Calculated properties

HSE06 ΔSCF on r2SCAN+rVV10 geometries gives a Cl atom (bonded to Al of the surface; accepting 2 H bonds from O) of reacted SiH2Cl2 (split into ClH2Si (on O) and Cl (on Al)) on α-Al$_{2}$O$_{3}$(1-102) after hydroxylation, with 4.1 OH/nm² in terminal and 4.1 OH/nm² in bridging positions (adsorbate coverage of 0.82 per nm²) (remark: its lab check passed, but had no case like this; other products may be lower) a Cl 2p3/2 binding energy (referenced to the vacuum level of the adsorbate-free surface, calibrated to one measured line) of 203.86 eV.
optB88-vdW//rev-vdW-DF2 predicts that the reaction Zr(CH3)Br3* → ZrBr3* + CH3* on Al-terminated D023-ZrAl3(110) (remark: this method puts whole depositions too far uphill) has a reaction energy relative to isolated adsorbed species, without coadsorbate interactions of 0.40 eV.
r2SCAN+rVV10 gives the short-circuited IrO$_{2}$(100)/Pca2_1-Hf$_{0.5}$Zr$_{0.5}$O$_{2}$(001)/IrO$_{2}$(100) heterostructure with each electrode terminated by its O plane (8 cation planes thick, ordered alloy, rutile IrO2 strained to fit the film, abrupt single-domain model, polarization counted from cubic fluorite, with 1/2 O added for each outermost cation at its top interface, polarized toward the top interface, at the interface that the polarization points away from) (remark: not checked against measurements; an electrode reconstructed) a density of atomic contacts across the interface between film-side Hf and electrode-side O of 6.3 per nm², a shortest contact distance between film Hf and electrode O atoms of 2.22 Å, an average Hf(film)–O(electrode) contact distance of 2.46 Å, a density of atomic contacts across the interface between film-side Zr and electrode-side Ir of 7.6 per nm², a shortest contact distance between film Zr and electrode Ir atoms of 2.97 Å and an average Zr(film)–Ir(electrode) contact distance of 3.42 Å.
r2SCAN predicts that an O atom (neighbours Ga at 1.85 Å (which has 4 O), Ga at 1.86 Å (4 O), Zn at 2.03 Å (4 O); 3.43 Å from the defect) at an O vacancy (charge 0; the missing O was bonded to 1 In, 1 Ga and 1 Zn; nearest metals In at 1.3 Å, Ga at 1.7 Å, Zn at 3.2 Å, In at 3.4 Å and Zn at 3.5 Å) in amorphous In-Ga-Zn-O (In:Ga:Zn = 1:2:1) (remark: not checked against measurements; a learned potential made the glass; includes a lasting rearrangement of the glass; with the core hole its sign may differ) has an initial-state O 1s binding energy relative to the average for oxygen in the defect-free film of 0.11 eV and an O 1s binding energy shift in the initial-state approximation, relative to the same atom without the defect of -0.69 eV.
rev-vdW-DF2//r2SCAN+rVV10 gives the reaction H(surface) + 1/2 Br2(g) → Br(surface) + 1/2 H2(g) on diamond(100)-(2×1), with one H on each dimer atom, after replacing 15.8 H per nm² by Br (1.01 nm² cell) (remark: r2SCAN+rVV10 missed its lab check on metals; a rebuilt layer, which a real surface needn't reach) an average reaction energy from zero to this coverage of 1.57 eV.
r2SCAN ΔSCF predicts that an O atom (neighbours In at 2.06 Å (which has 5 O), In at 2.18 Å (6 O), In at 2.19 Å (5 O), In at 2.25 Å (5 O); 2.39 Å from the defect) at an O vacancy holding two H (charge 0; as two H on metals; the missing O was bonded to 4 In; nearest metals In at 1.9 Å, In at 2.1 Å, In at 2.4 Å, In at 2.6 Å and In at 3.4 Å) in a-In-Zn-O (cation ratio In:Zn = 2:1) (remark: not checked against measurements; a learned potential made the glass) has an O 1s core-level shift (CLS) from the mean O binding energy in the pristine film of 0.31 eV.
transition-state theory on HSE06-D3(BJ)//r2SCAN+rVV10 gives the etch step (*N)2(*NH)SiF + HF(g) + HF(g) → (*N)(*NH)SiF2 + *NH + HF(g) (HF breaking the Si-N back bond (to *N), with a second HF as the proton's relay) on amorphous Si$_{3}$N$_{4}$ substrate covered with NH$_{2}$ at 4.3 per nm² and NH at 4.3 per nm² (at the silicon atom that originally has one 1.61 Å Si-F bond and 1.70, 1.78 and 1.82 Å Si-N bonds, losing the 1.78 Å bond, 1.16 nm² per cell) (remark: r2SCAN+rVV10 missed its lab check on barriers; a higher saddle may lie on the way; a proton is already shared or passed in the adsorbed state; its edge-sharing tetrahedra may be unusually reactive; one patch of a glass that a learned potential made; one site of one small amorphous model; the surface is metastable, as it has a lower form) a log₁₀ of the surface reaction rate constant k (s⁻¹) from the adsorbed state at 25 °C of -15.8, a log₁₀ of the surface reaction rate constant k (s⁻¹) from the adsorbed state at 250 °C of -3.5 and a log₁₀ of the surface reaction rate constant k (s⁻¹) from the adsorbed state at 600 °C of 3.0.
r2SCAN predicts that an O atom (bonded to 3 In at 2.05 to 2.18 Å) in a-In-Ga-O (cation ratio In:Ga = 2:1) (defect-free, melt-quenched sample 6) (remark: such values missed their lab check; a learned potential made the glass) has a C_Q(¹⁷O) of 5.24 MHz and an asymmetry parameter of the nuclear quadrupole interaction of 0.63.
r2SCAN on HSE06 geometries gives Cr replacing Ti ($\mathrm{Cr_{Ti}}$) in rutile TiO$_{2}$ (charge +1, spin 1/2, about C1 symmetry, nucleus: O with 1 Cr at 1.91 Å and 2 Ti at 1.96 to 1.99 Å, 1.91 Å from the atom with the most spin) a nuclear quadrupole coupling constant of ¹⁷O of -2.86 MHz and an atomic spin population (Voronoi partitioning) of 0.001 electrons.
ωB97M-V//ωB97X-D3(BJ) predicts that gaseous WCl4(OiPr)2 (name: tetrachlorodiisopropoxotungsten) has an energy change of the anion on relaxation from the neutral geometry of -0.26 eV.
HSE06 ΔSCF gives a Ga atom (bonded to 4 N at 1.95 to 1.96 Å; 3.4 Å from the defect's centre; 4.2 Å into the Al0.25Ga0.75N from the interface at the Ga face (0001) of GaN) (the lower in binding energy of 2 such) at interstitial H (charge +1; 5.3 Å into the Al0.25Ga0.75N from the interface at the Ga face (0001) of GaN) in a stack of Al$_{0.25}$Ga$_{0.75}$N/GaN(0001) with the Al$_{0.25}$Ga$_{0.75}$N coherently strained to the substrate (remark: atoms' shifts narrowly missed their lab check; one small model of the interface; the alloy is an ordered stand-in; includes this model's interface dipole) a Ga 2p core-level shift relative to the mean binding energy inside defect-free GaN of 0.43 eV.
a mean-field microkinetic model on r2SCAN+rVV10//rev-vdW-DF2 (worse than guessing on published processes) predicts that AB-type thermal ALD of PtSi (A = Pt(CH$_{3}$)$_{2}$(CO)$_{2}$, B = Si$_{2}$H$_{6}$) on Si-terminated PtSi(011) (cell axes b < a < c) (doses: 10 Pa for 2 s then 100 Pa for 10 s, with 5 s purges) (remark: this model missed its lab check; growth from the precursor alone may be false; the model has no sink for the precursor's carbon, so any that stays limits growth; saturation is unsure, as dense layers rebuild the surface; no growth of PtSi, with solid SiO2 favoured; that may be false, as this functional puts deposition too far uphill) has a net number of Pt atoms deposited per unit area per cycle at 200 °C of 0.00 atoms/nm² and a net number of Si atoms deposited per unit area per cycle at 200 °C of 0.00 atoms/nm².